Calculated properties

MgCuTeF (P4/nmm) by hybrid DFT (HSE06) (remark: without LO-TO splitting) -> highest optical phonon frequency at Γ 298 1/cm
magnesium dihydride (MgH2) (Pnma) by DFT (r2SCAN) (remark: without LO-TO splitting) -> highest optical phonon frequency at Γ 1304 1/cm
arsenic(III) selenide (As2Se3) (P-3m1), at p = 4 GPa by r²SCAN+D3(BJ) (remark: without LO-TO splitting) -> highest optical phonon frequency at Γ 273 1/cm
Nb2V3Fe (R-3m), +3% biaxial (0001) strain at constant perpendicular cell length by DFT (r2SCAN) (remark: without LO-TO splitting) -> highest optical phonon frequency at Γ 371 1/cm
RuAuZn2 (Fm-3m) by PET-MAD-S 1.6 (machine-learned potential) (remark: without LO-TO splitting) -> highest optical phonon frequency at Γ 198 1/cm
Si5Sn (P3m1) by PET-OMAD-S (machine-learned potential) (remark: without LO-TO splitting) -> highest optical phonon frequency at Γ 474 1/cm
KFeF6 (R-3m) by hybrid DFT (HSE06) (remark: without LO-TO splitting) -> highest optical phonon frequency at Γ 684 1/cm
HgRh2O4 (Fd-3m) by DFT (PBEsol) (remark: without LO-TO splitting) -> highest optical phonon frequency at Γ 580 1/cm
RbK2I3 (P-3m1) by DFT (r2SCAN) (remark: without LO-TO splitting) -> highest optical phonon frequency at Γ 128 1/cm
PbNbO3 (Pm-3m) by MACE-MPA-0 (machine-learned potential) (remark: without LO-TO splitting) -> highest optical phonon frequency at Γ 409 1/cm
YTi2InC (P4/mmm) by PET-OMat-S (machine-learned potential) (remark: without LO-TO splitting) -> highest optical phonon frequency at Γ 579 1/cm
GaAl2P2N (Imm2) by PET-OMAD-S+D3(BJ) (machine-learned potential) (remark: without LO-TO splitting) -> highest optical phonon frequency at Γ 546 1/cm